[optB88-vdW] ordered W0.75Mo0.25Se1.5Te0.5 (Pmm2, No. 25): calculated width of the largest electronic gap close to EF = 0.726 eV, calculated HOMO-LUMO gap = 0.726 eV
[DFT-r2SCAN] C40 CrSi2 (P6222), Cd substituting for Si, 16.7% Cd: total magnetic moment per cell = 2 μ_B, largest local spin magnetic moment μ_spin = 1.789 μ_B
[r2SCAN+D3(BJ)] CN (Pnnm), (010) surface, 7.9 Å film (remark: doubtful: it includes the strain energy of another functional's geometry): surface energy per unit area = 2.44 J/m²
[DFT-HSE06] Cd8Se5Te3 (Pm), neutral Cd vacancy (site 4 of 8), 32-atom cell, from the pure elements (remark: doubtful: it includes the strain energy of another functional's geometry): E_form = 3.79 eV
[DD-r2SCANH] beta-MgMoO4 (C2/m, No. 12), sodium substitutional on magnesium (NaMg) (site 1 of 2), 1 out of 8: calculated HOMO-LUMO gap = 3.552 eV, total magnetic moment per cell = 1 μ_B, largest local spin magnetic moment μ_spin = 0.435 μ_B
[DFT-PBEsol] Nb3S (C2, No. 5), tantalum substitutional on niobium (TaNb) (4-fold site), 1 out of 24: ΔE_sub = 0.33 eV
[OFR2] AgIn4Bi (Pm): ΔHf = 0.03 eV atom⁻¹
[DFT (LDA)] Ag7Cu2 (C2/m, No. 12), (100)-oriented surface, 4.3 Å thick film (remark: doubtful: it includes the strain energy of another functional's geometry): surface energy per unit area = 1.42 J/m²
[EV93] Fr3IrF6 (Fm-3m, No. 225), neutral interstitial oxygen (O_i), 30 atoms/cell (remark: doubtful: differences from other cells or methods may come from unequal k-meshes, smearings or other settings): largest local spin magnetic moment μ_spin = 0.788 μ_B
[DFT-PBEsol] AgZn2GaO4 (I-42m, No. 121), (100)-oriented surface, 4.8 Å thick film: ionisation energy = 6.64 eV
[DFT-HSE06] HfGeTe, (100) surface slab, about 10 Å thick, with tin in place of the outermost germanium: calculated energy gap = 0.00 eV
[r2SCAN+rVV10] Ag2CuAl2 (R3m, No. 160), (11-20)-oriented surface, 8.6 Å thick film: work function = 4.19 eV